First-principles data

Task: estimate the DFT-r2SCAN result for AlLaOTe₂ (space group Pca2₁, no. 29).
Answer: bulk modulus 50 GPa

Task: estimate the DFT-PBEsol result for Sr2FeWO6 (space group Fm-3m) (remark: without LO-TO splitting).
Answer: highest zone-center phonon frequency 807 cm⁻¹

Task: estimate the GAM result for InGaBP3 (space group P63mc).
Answer: calculated smallest direct gap 0.267 eV

Q: What does DFT-PBEsol give for CsRbK2Cl4 (space group P2/m)?
A: The lowest optical phonon at the zone centre (negative if imaginary) is 41.25 cm⁻¹, the mean electronic relative permittivity is 2.432 and the long-wavelength refractive index (mean over directions) is 1.559.

Task: estimate the DFT-PBEsol result for Na2SrPbI6 (space group R3).
Answer: static dielectric constant 9.2

Q: What does r2SCAN+D3(BJ) give for BiAlSe (space group P2₁/m, no. 11) (ε = +2.4% along [010], all other strain components zero)?
A: The energy relative to the unstrained cell is 3.860 meV/atom and the uniaxial stress, positive in tension is 1.682 GPa.

Task: estimate the DFT-r2SCAN result for HgLiRbTe (space group F4̄3m, no. 216).
Answer: hole mass (harmonic mean over directions) 0.594 m_e

Q: What does DFT-HSE06 give for Rb₃I₂Cl (space group Cmcm, no. 63)?
A: The calculated band gap is 4.82 eV.